Calculations on MnNi (space group P4/mmm) (+0.75% uniaxial strain parallel to [001]) with DFT-PBEsol (remark: doubtful) yield a DOS within ~0.4 eV of EF of 0.949 states/eV per atom.